Relaxed structures from a DFT study of an O vacancy near the interface of amorphous Al2O3 on ZnO(11-20)

They can include metastable forms and reference structures, such as a clean host or a free molecule. Learned potentials proposed many of the starting structures, and made any amorphous part.

A periodic cell (Al50O138Zn64, charge +2), relaxed in r2SCAN:
252
Lattice="11.2082 0 0 0 10.4233 0 0 0 24.4161" pbc="T T T"
Zn 7.551 2.806 0.328
O 7.347 9.687 0.362
O 3.887 7.187 0.542
O 9.543 1.675 0.602
Zn 7.669 7.683 0.627
Zn 9.49 10.145 0.602
O 7.542 4.758 0.657
Zn 3.764 5.182 0.701
Zn 1.832 2.662 0.832
O 1.819 4.657 0.779
O 1.984 9.849 0.765
O 3.77 2.12 0.873
O 9.55 7.311 0.883
Zn 1.908 7.953 0.872
Zn 3.7 0.128 0.997
Zn 9.335 5.282 0.997
O 6.745 2.027 2.091
Zn 6.714 0.051 2.213
O 6.661 7.231 2.202
Zn 10.314 2.478 2.262
O 4.725 4.641 2.305
Zn 6.609 5.222 2.264
Zn 4.806 7.838 2.296
O 4.853 9.815 2.331
O 10.35 9.788 2.328
O 1.011 1.964 2.393
Zn 4.907 2.678 2.425
O 10.393 4.482 2.374
Zn 1.01 10.409 2.352
Zn 1.001 5.227 2.529
O 1.109 7.179 2.484
Zn 10.477 7.843 2.517
Zn 7.595 2.59 3.829
O 7.594 9.776 3.809
O 9.45 1.948 3.926
O 3.909 1.966 3.936
O 7.559 4.568 3.873
O 3.913 7.198 3.904
Zn 7.601 7.793 3.894
Zn 2.025 2.564 3.993
O 2.021 4.541 4.015
Zn 9.435 5.138 4.022
Zn 3.864 5.221 3.993
O 9.453 7.12 4.002
O 2.018 9.803 3.953
Zn 3.889 10.412 3.99
Zn 9.457 10.401 3.983
Zn 2.055 7.837 4.08
O 6.708 1.934 5.465
Zn 10.426 2.547 5.547
Zn 6.692 5.175 5.542
O 6.709 7.155 5.522
O 4.847 9.753 5.545
Zn 6.713 10.377 5.507
O 1.087 1.929 5.582
Zn 4.848 2.578 5.577
O 10.427 4.524 5.581
O 4.823 4.554 5.56
O 1.093 7.142 5.632
Zn 4.846 7.78 5.571
Zn 10.424 7.755 5.614
O 10.42 9.734 5.55
Zn 1.075 10.377 5.599
Zn 1.08 5.163 5.651
Zn 7.654 2.527 7.112
O 7.643 4.507 7.116
O 7.651 9.722 7.099
O 3.918 1.921 7.163
O 9.518 1.894 7.16
Zn 2.048 2.545 7.196
O 2.043 4.521 7.224
Zn 9.511 5.123 7.24
Zn 3.904 5.156 7.211
O 3.92 7.133 7.171
O 9.508 7.102 7.21
Zn 7.646 7.747 7.176
O 2.045 9.732 7.173
Zn 9.517 10.339 7.221
Zn 3.911 10.366 7.177
Zn 2.05 7.758 7.255
O 6.754 1.883 8.742
Zn 6.727 5.13 8.749
O 4.875 9.722 8.75
O 1.14 1.903 8.814
Zn 4.899 2.539 8.764
Zn 10.467 2.494 8.78
O 4.857 4.517 8.804
O 10.467 4.471 8.824
O 6.742 7.109 8.816
Zn 10.477 7.722 8.809
Zn 4.875 7.75 8.793
O 10.468 9.698 8.815
Zn 1.118 10.346 8.811
Zn 6.751 10.323 8.763
Zn 1.119 5.118 8.871
O 1.14 7.1 8.87
Zn 7.713 2.49 10.343
O 7.688 4.469 10.306
O 7.708 9.651 10.327
O 9.563 1.796 10.389
O 4 1.927 10.385
Zn 2.135 2.553 10.379
Zn 3.943 5.122 10.447
O 9.577 7.048 10.412
O 3.981 7.102 10.414
Zn 7.708 7.685 10.436
O 2.081 9.691 10.371
Zn 3.93 10.364 10.357
O 2.062 4.532 10.482
Zn 9.563 5.057 10.491
Zn 2.114 7.724 10.46
Zn 9.581 10.224 10.52
Zn 10.59 2.354 11.94
O 4.953 9.73 11.912
O 1.27 1.783 12.012
O 6.821 1.819 12.032
Zn 6.845 5.074 11.997
Zn 4.913 7.737 12.041
Zn 6.845 10.211 12.038
Zn 4.924 2.503 12.051
O 10.563 4.324 12.068
O 4.944 4.517 12.086
Zn 10.496 7.607 12.065
Zn 1.229 10.209 12.1
Zn 1.182 5.114 12.231
O 6.769 7.065 12.215
O 1.255 7.165 12.241
O 10.558 9.601 12.164
O 8.049 4.111 13.122
O 9.255 6.494 13.177
O 8.118 9.274 13.161
O 2.68 9.435 13.216
O 3.718 1.607 13.331
O 2.532 4.16 13.332
O 9.362 1.522 13.42
Al 7.801 2.426 13.417
O 3.806 6.793 13.392
Al 2.153 2.417 13.473
Al 7.902 7.569 13.547
Al 4.184 10.33 13.494
Al 9.699 4.817 13.63
Al 4.046 5.032 13.609
Al 2.341 7.769 13.587
Al 9.659 9.957 13.858
O 0.271 5.518 14.347
O 0.711 2.837 14.396
O 5.555 9.995 14.466
O 11.162 0.273 14.605
O 10.03 8.347 14.74
O 6.878 1.98 14.842
Al 10.479 1.964 14.844
O 4.947 4.183 14.854
O 9.591 3.699 15.055
Al 11.204 7.061 15.123
O 1.426 8.117 15.108
O 7.588 7.383 15.319
Al 6.828 0.243 15.393
Al 1.333 4.317 15.371
O 8.597 10.305 15.54
O 2.816 5.564 15.657
Al 1.051 9.868 15.717
O 2.494 0.341 15.875
Al 6.2 3.219 15.933
O 2.473 3.08 16.121
Al 9.057 7.952 16.203
Al 3.842 4.152 16.293
O 6.882 4.883 16.255
Al 6.393 6.579 16.398
O 5.024 7.72 16.354
O 10.147 1.85 16.609
O 10.329 6.737 16.619
Al 9.948 3.61 16.786
Al 3.188 1.565 16.941
O 4.737 2.652 16.908
O 0.321 4.426 16.889
Al 3.473 6.752 16.959
O 6.385 0.055 17.096
Al 9.477 0.237 17.097
O 11.106 9.77 17.205
O 7.304 2.787 17.384
O 4.526 5.368 17.519
Al 5.041 9.146 17.64
O 1.765 6.805 17.724
O 8.753 8.81 17.705
Al 7.406 4.603 17.934
O 4.034 0.128 17.993
Al 0.19 5.944 17.95
O 7.181 6.583 18.035
Al 7.021 1.296 18.238
O 9.18 4.468 18.18
O 3.888 7.917 18.421
O 8.683 0.782 18.637
O 2.192 1.654 18.569
Al 7.621 8.091 18.832
Al 11.124 9.098 18.852
O 2.814 4.224 19.066
Al 4.521 4.636 19.133
O 10.748 7.363 19.102
Al 2.354 7.675 19.134
Al 1.346 3.11 19.197
O 6.176 9.076 19.21
Al 2.849 0.17 19.251
O 6.254 4.205 19.293
O 1.647 9.278 19.328
O 10.882 2.438 19.447
O 0.358 4.82 19.432
Al 9.96 4.002 19.774
O 6.32 1.481 19.985
Al 9.673 1.31 20.094
O 10.386 9.984 20.207
O 8.642 2.835 20.364
Al 5.717 10.266 20.439
O 2.146 6.716 20.525
O 8.217 7.705 20.472
Al 6.972 3.188 20.567
Al 9.893 6.949 20.568
O 3.936 10.315 20.741
Al 2.362 4.89 20.755
O 4.253 5.015 20.89
O 1.761 3.137 20.994
O 9.441 5.293 20.985
O 10.978 7.631 21.8
O 6.889 4.493 21.866
Al 7.179 7.825 21.922
O 6.631 9.579 21.915
O 1.346 0.225 22.043
O 10.067 1.194 22.001
Al 10.847 9.989 21.961
Al 1.526 7.138 22.15
Al 5.327 5.198 22.249
Al 1.606 2.017 22.268
O 1.829 5.349 22.433
Al 3.091 10.178 22.355
O 5.578 7.027 22.526
O 2.817 8.356 22.538
Al 8.621 4.99 22.592
O 3.274 1.579 22.796
O 8.28 6.956 23.013
O 8.768 3.343 23.184
Al 10.063 2.253 23.412
Al 4.289 7.941 23.421
O 10.157 9.259 23.446
Al 6.303 10.366 23.517
O 6.092 1.682 23.573
O 0.609 2.772 23.567
O 4.603 4.242 23.562
O 10.248 5.419 23.587
Al 10.25 7.425 23.597
O 4.61 9.713 23.612
Al 4.509 2.476 23.706
Al 0.802 5.147 23.81
O 0.858 7.045 23.95

A periodic cell (Al50O138Zn64, charge +2), relaxed in r2SCAN:
252
Lattice="11.2082 0 0 0 10.4233 0 0 0 24.4161" pbc="T T T"
Zn 7.648 2.883 0.378
O 7.45 9.691 0.41
O 9.582 1.831 0.502
Zn 9.541 10.248 0.541
O 3.97 7.325 0.566
Zn 7.714 7.679 0.557
Zn 3.912 5.327 0.75
O 1.951 4.734 0.771
O 7.723 4.777 0.789
O 9.663 7.421 0.816
O 1.995 9.866 0.792
Zn 1.915 2.763 0.871
Zn 1.993 7.968 0.864
Zn 3.719 0.095 1.035
O 3.769 2.07 0.951
Zn 9.478 5.422 1.063
Zn 6.771 0.118 2.245
O 6.788 2.084 2.25
O 6.745 7.249 2.191
Zn 10.335 2.546 2.257
Zn 6.688 5.24 2.323
Zn 4.902 7.88 2.336
O 10.355 9.896 2.302
Zn 1.038 0.042 2.361
O 1.03 2.025 2.379
O 10.483 4.539 2.42
O 4.799 4.667 2.365
O 4.907 9.855 2.372
Zn 4.943 2.692 2.514
Zn 1.085 5.291 2.513
O 1.138 7.241 2.473
Zn 10.514 7.947 2.497
O 9.495 2 3.932
Zn 7.634 2.646 3.932
O 3.948 7.239 3.92
Zn 7.635 7.828 3.9
O 7.613 9.811 3.867
Zn 3.915 0.019 4.034
Zn 9.472 0.031 3.99
O 3.907 1.996 4
Zn 2.026 2.603 4.011
O 2.061 4.583 4.025
O 7.617 4.624 3.96
Zn 9.49 5.194 4.04
Zn 3.907 5.256 4.027
O 9.499 7.18 3.972
O 2.031 9.85 3.977
Zn 2.085 7.88 4.074
O 6.706 1.96 5.533
O 6.718 7.201 5.532
Zn 6.711 10.404 5.549
O 1.095 1.963 5.605
Zn 4.846 2.602 5.642
Zn 10.437 2.586 5.574
O 4.837 4.584 5.611
O 10.446 4.563 5.615
Zn 1.099 5.199 5.648
Zn 6.701 5.22 5.59
O 1.107 7.18 5.622
Zn 4.852 7.815 5.607
Zn 10.436 7.795 5.609
O 4.835 9.789 5.625
O 10.419 9.777 5.575
Zn 1.084 10.412 5.625
O 3.902 1.939 7.219
O 9.508 1.921 7.176
Zn 2.036 2.567 7.235
Zn 7.642 2.557 7.165
O 2.033 4.545 7.237
O 7.634 4.538 7.174
Zn 3.892 5.182 7.243
Zn 9.501 5.158 7.25
O 9.495 7.139 7.195
O 3.91 7.165 7.204
Zn 7.631 7.777 7.199
O 2.022 9.759 7.222
O 7.62 9.754 7.176
Zn 9.494 10.368 7.238
Zn 2.035 7.783 7.26
Zn 3.896 10.386 7.273
O 1.115 1.921 8.849
O 6.715 1.898 8.773
Zn 4.85 2.542 8.843
Zn 10.447 2.51 8.804
O 4.815 4.527 8.848
O 10.435 4.488 8.842
Zn 6.676 5.156 8.776
O 6.692 7.137 8.822
Zn 10.445 7.747 8.807
Zn 4.828 7.785 8.845
Zn 6.686 10.343 8.82
Zn 1.089 5.128 8.868
O 1.104 7.114 8.863
O 10.414 9.723 8.865
O 4.801 9.758 8.91
Zn 1.08 10.366 8.852
Zn 7.679 2.541 10.345
O 9.524 1.82 10.409
O 3.945 1.901 10.448
O 7.613 4.514 10.36
O 9.494 7.05 10.371
O 7.618 9.648 10.429
Zn 2.084 2.525 10.457
O 2.022 4.518 10.479
Zn 9.497 5.061 10.483
Zn 3.891 5.158 10.471
O 3.941 7.147 10.475
Zn 2.062 7.745 10.455
Zn 7.628 7.669 10.461
O 1.964 9.708 10.459
Zn 9.491 10.261 10.538
Zn 3.842 10.34 10.576
O 6.745 1.84 11.975
Zn 10.557 2.368 11.986
Zn 10.393 7.561 12.022
Zn 6.689 10.25 12.024
O 1.225 1.769 12.095
Zn 4.838 2.485 12.113
O 10.454 4.335 12.077
O 4.867 4.523 12.105
Zn 6.769 5.12 12.056
Zn 1.086 5.072 12.166
O 1.116 7.118 12.169
Zn 4.835 7.778 12.155
O 4.827 9.766 12.239
Zn 1.013 10.216 12.167
O 6.73 7.14 12.262
O 10.279 9.534 12.264
O 7.943 4.108 13.184
O 9.178 6.509 13.184
O 2.477 9.387 13.214
O 9.276 1.536 13.383
O 3.651 1.624 13.409
Al 7.706 2.402 13.376
O 2.397 4.181 13.359
O 3.634 6.771 13.359
Al 2.152 7.71 13.524
Al 2.087 2.418 13.644
Al 3.944 5.033 13.6
O 7.67 9.457 13.6
Al 9.603 4.8 13.663
Al 7.84 7.596 13.661
Al 3.851 10.343 13.846
Al 9.505 9.951 13.989
O 0.516 2.861 14.339
O 0.127 5.533 14.358
O 11.102 0.23 14.557
O 6.678 1.826 14.694
O 4.908 4.201 14.825
Al 10.339 1.921 14.852
O 9.678 8.309 14.887
O 1.213 8.066 15.038
O 5.12 9.959 15.023
O 9.49 3.679 15.124
Al 10.944 7.075 15.108
Al 6.881 0.044 15.207
Al 1.259 4.338 15.244
O 7.435 7.138 15.293
O 2.55 0.267 15.544
O 8.671 0.192 15.553
O 2.734 5.497 15.619
Al 1.027 9.823 15.615
O 2.488 2.955 15.743
Al 6.102 3.091 15.839
O 4.897 7.496 15.969
Al 3.759 4.133 16.235
O 6.843 4.69 16.346
Al 6.231 6.371 16.424
Al 8.749 7.564 16.484
O 10.318 1.832 16.646
Al 3.181 1.521 16.728
O 10.25 6.581 16.656
Al 10.073 3.569 16.787
Al 3.441 6.74 16.79
Al 4.888 9.226 16.795
O 4.643 2.702 16.893
O 0.436 4.375 16.907
O 6.551 10.07 16.99
Al 9.61 0.173 17.077
O 7.233 2.444 17.225
O 0.078 9.793 17.184
O 4.59 5.431 17.427
O 1.807 6.827 17.645
O 4.083 0.175 17.657
O 7.383 6.873 17.746
O 8.931 8.867 17.687
Al 7.445 4.093 17.858
Al 0.26 5.978 17.916
O 3.898 8.099 18.019
Al 7.091 0.94 18.094
O 9.168 4.337 18.132
O 2.191 1.57 18.329
O 8.785 0.721 18.61
O 2.759 4.165 18.671
Al 7.679 8.241 18.82
Al 0.053 9.151 18.845
Al 4.502 4.492 18.949
Al 3.031 0.171 19.044
Al 1.356 3.014 18.959
Al 2.506 7.748 18.978
O 10.873 7.422 19.061
O 6.265 4.085 19.194
O 10.876 2.494 19.328
O 1.802 9.328 19.298
O 0.398 4.895 19.432
O 6.271 8.953 19.487
O 6.341 1.288 19.683
Al 9.947 4.011 19.748
Al 9.725 1.341 20.037
O 10.601 10.089 20.227
O 8.606 2.816 20.289
Al 6.859 2.854 20.394
Al 2.143 4.936 20.412
O 2.247 6.775 20.36
O 8.401 7.816 20.429
Al 10.004 7.018 20.523
Al 5.825 10.24 20.484
O 4.037 4.858 20.645
O 4.01 10.413 20.638
O 1.776 3.118 20.733
O 9.493 5.34 20.928
O 5.962 3.111 21.793
O 11.124 7.59 21.767
Al 7.366 8.032 21.891
O 10.211 1.367 21.957
Al 4.503 3.951 22.015
Al 1.672 7.113 22.042
O 6.871 9.867 21.959
Al 11.041 10.213 21.98
O 1.588 0.428 22.159
Al 1.781 2.257 22.209
O 1.849 5.303 22.232
Al 3.199 10.07 22.197
O 2.985 8.312 22.424
O 3.513 2.344 22.616
Al 9.003 5.219 22.645
O 5.93 7.51 22.746
O 8.545 7.021 22.91
O 8.767 3.55 23.034
Al 10.101 2.473 23.326
Al 4.451 8.022 23.427
O 10.375 9.378 23.404
O 0.691 2.999 23.478
O 4.583 9.908 23.506
Al 10.458 7.536 23.559
Al 6.392 10.408 23.586
O 4.671 4.294 23.746
Al 0.985 5.115 23.738
O 10.449 5.459 23.658
O 1.066 7.056 23.864
O 6.226 1.649 24.036
Al 4.713 2.52 23.952

A periodic cell (Al50O138Zn64), relaxed in r2SCAN:
252
Lattice="11.2082 0 0 0 10.4233 0 0 0 24.4161" pbc="T T T"
Zn 7.515 2.81 0.24
O 7.455 9.766 0.433
O 9.548 1.968 0.503
Zn 3.884 5.137 0.614
Zn 7.517 7.713 0.614
Zn 9.431 10.419 0.554
O 7.612 4.718 0.731
O 3.81 7.169 0.678
O 3.812 2.076 0.849
O 1.927 4.657 0.832
O 9.486 7.329 0.805
O 1.978 9.768 0.814
Zn 1.916 2.642 0.857
Zn 9.399 5.311 0.933
Zn 1.864 7.86 0.858
Zn 3.689 0.104 0.997
Zn 6.711 0.073 2.204
O 6.75 2.037 2.164
Zn 10.321 2.577 2.232
O 4.757 4.636 2.312
Zn 6.647 5.215 2.282
O 6.646 7.224 2.291
O 10.297 9.87 2.267
Zn 0.983 10.414 2.331
O 1.005 1.974 2.398
Zn 4.915 2.668 2.402
O 10.417 4.561 2.407
Zn 4.79 7.815 2.359
Zn 10.381 7.903 2.438
O 4.852 9.798 2.357
Zn 1.036 5.259 2.507
O 1.018 7.216 2.508
Zn 7.605 2.616 3.839
O 7.588 9.807 3.84
O 3.894 1.979 3.94
O 9.475 1.991 3.914
O 7.581 4.591 3.928
Zn 7.582 7.826 3.921
Zn 9.45 0.02 3.954
Zn 2.009 2.578 3.991
O 2.019 4.556 4.032
Zn 3.868 5.213 3.966
Zn 9.447 5.193 4.011
O 3.863 7.195 3.96
O 9.442 7.179 3.998
O 1.994 9.827 3.966
Zn 3.875 10.422 3.975
Zn 2.01 7.859 4.066
O 6.707 1.955 5.494
Zn 10.421 2.58 5.54
O 10.404 9.771 5.547
Zn 6.699 10.399 5.509
O 1.083 1.957 5.609
Zn 4.842 2.589 5.563
O 4.817 4.566 5.567
O 10.422 4.556 5.595
Zn 1.076 5.186 5.645
Zn 6.684 5.196 5.553
O 1.072 7.165 5.649
O 6.686 7.178 5.561
Zn 4.822 7.796 5.583
Zn 10.409 7.789 5.6
O 4.83 9.77 5.553
Zn 1.063 10.406 5.599
Zn 7.654 2.547 7.12
O 7.638 4.526 7.137
O 7.639 9.744 7.117
O 3.913 1.938 7.168
O 9.523 1.918 7.173
Zn 2.042 2.561 7.222
O 2.031 4.537 7.235
Zn 9.505 5.147 7.237
Zn 3.892 5.168 7.197
O 3.898 7.146 7.192
O 9.496 7.129 7.212
Zn 7.633 7.769 7.191
O 2.026 9.752 7.188
Zn 3.895 10.384 7.17
Zn 9.505 10.362 7.215
Zn 2.03 7.775 7.258
O 4.862 9.731 8.748
O 6.755 1.892 8.755
Zn 4.895 2.543 8.766
Zn 10.471 2.503 8.796
O 4.846 4.522 8.797
O 10.454 4.482 8.828
Zn 6.713 5.141 8.753
O 6.725 7.12 8.835
Zn 10.46 7.737 8.812
Zn 4.858 7.76 8.8
O 10.449 9.714 8.825
Zn 6.739 10.333 8.775
Zn 1.098 10.365 8.821
O 1.147 1.921 8.859
Zn 1.107 5.121 8.876
O 1.119 7.105 8.877
Zn 7.735 2.483 10.346
O 7.676 4.463 10.304
O 7.704 9.654 10.338
Zn 3.896 10.361 10.343
O 9.593 1.804 10.425
O 3.991 1.919 10.382
Zn 3.915 5.117 10.422
O 9.557 7.045 10.411
O 3.951 7.097 10.412
O 2.046 9.694 10.386
Zn 2.121 2.527 10.475
O 2.044 4.517 10.488
Zn 9.549 5.052 10.492
Zn 2.084 7.729 10.467
Zn 7.694 7.687 10.452
Zn 9.579 10.231 10.543
O 4.932 9.71 11.879
O 6.807 1.796 12.003
Zn 10.653 2.342 11.991
Zn 4.906 2.472 12.049
Zn 6.82 5.054 11.986
Zn 4.881 7.722 12.039
Zn 6.823 10.188 12.047
O 1.326 1.762 12.129
O 10.537 4.318 12.065
O 4.917 4.493 12.053
Zn 10.468 7.579 12.074
Zn 1.206 10.215 12.138
Zn 1.165 5.075 12.228
O 6.731 7.04 12.214
O 1.227 7.139 12.231
O 10.534 9.567 12.191
O 8.021 4.086 13.107
O 9.215 6.471 13.173
O 8.085 9.226 13.169
O 2.677 9.393 13.197
O 9.329 1.501 13.397
O 3.757 1.581 13.363
Al 7.773 2.4 13.395
O 2.497 4.151 13.367
O 3.769 6.763 13.383
Al 4.175 10.294 13.47
Al 9.665 4.793 13.631
Al 4.033 5.007 13.566
Al 7.851 7.524 13.568
Al 2.305 7.739 13.577
Al 2.206 2.381 13.739
Al 9.609 9.911 13.89
O 0.596 2.858 14.338
O 0.23 5.532 14.329
O 5.558 9.916 14.408
O 11.116 0.234 14.606
O 6.805 1.935 14.782
Al 10.419 1.934 14.824
O 4.95 4.2 14.818
O 9.948 8.302 14.814
O 9.538 3.687 15.064
O 1.38 8.103 15.09
Al 11.165 7.048 15.153
Al 1.305 4.332 15.292
O 7.518 7.277 15.321
Al 6.803 0.199 15.35
O 8.576 10.354 15.501
O 2.766 5.529 15.693
Al 1.009 9.84 15.72
O 2.439 0.356 15.75
O 2.525 2.98 15.778
Al 6.184 3.159 15.918
Al 3.825 4.123 16.229
O 6.878 4.79 16.256
O 4.981 7.664 16.337
Al 8.974 7.778 16.255
Al 6.311 6.461 16.435
O 10.178 1.814 16.587
O 10.308 6.648 16.64
Al 10.002 3.572 16.771
Al 3.191 1.497 16.873
O 4.68 2.623 16.853
O 0.38 4.381 16.85
Al 3.441 6.714 16.981
O 6.349 10.388 17.033
Al 9.498 0.183 17.051
O 11.114 9.734 17.227
O 7.285 2.665 17.323
O 4.56 5.342 17.459
Al 5.028 9.067 17.621
O 1.731 6.809 17.717
O 8.71 8.748 17.671
O 3.954 0.035 17.872
Al 7.419 4.469 17.926
Al 0.186 5.921 17.968
O 7.202 6.503 18.009
O 9.191 4.414 18.121
Al 7.061 1.157 18.165
O 3.857 7.854 18.424
O 2.222 1.674 18.503
O 8.734 0.713 18.577
Al 7.628 7.995 18.856
Al 11.106 9.113 18.919
O 2.851 4.244 19.039
Al 4.567 4.649 19.118
Al 2.316 7.664 19.149
O 6.147 8.946 19.135
Al 2.864 0.164 19.219
Al 1.362 3.138 19.192
O 6.255 4.1 19.243
O 10.743 7.375 19.154
O 1.643 9.288 19.323
O 10.89 2.443 19.39
O 0.357 4.783 19.367
Al 9.937 3.984 19.732
O 6.306 1.243 19.793
Al 9.668 1.354 20.053
O 8.546 2.795 20.226
O 10.396 10.069 20.264
Al 5.751 10.099 20.421
Al 6.789 2.859 20.538
O 2.129 6.696 20.534
O 8.244 7.699 20.483
Al 9.917 6.993 20.69
O 3.949 10.226 20.681
Al 2.472 4.896 20.785
O 4.309 5.117 20.855
O 1.813 3.145 20.969
O 9.557 5.258 20.955
O 11.109 7.739 21.816
O 6.643 9.546 21.862
O 1.436 0.222 22.031
O 10.245 1.48 21.994
Al 5.549 4.521 21.988
O 6.917 5.654 21.959
Al 7.261 7.46 22.049
Al 10.902 10.219 21.996
Al 1.585 7.105 22.197
Al 1.695 2.016 22.259
Al 3.171 10.133 22.343
Al 8.609 5.071 22.493
O 1.931 5.33 22.47
O 2.944 8.266 22.624
O 3.361 1.542 22.731
O 8.823 6.935 22.843
O 8.418 3.363 22.897
Al 10.054 2.733 23.336
O 4.724 4.133 23.548
O 6.118 7.626 23.48
O 10.242 9.476 23.472
Al 6.356 10.226 23.502
O 0.82 2.817 23.586
Al 10.306 7.689 23.581
O 6.169 1.541 23.735
Al 4.615 2.366 23.662
O 10.343 4.676 23.664
Al 4.405 8 23.66
O 4.57 9.797 23.669
Al 0.894 4.924 23.805
O 0.731 6.9 23.967
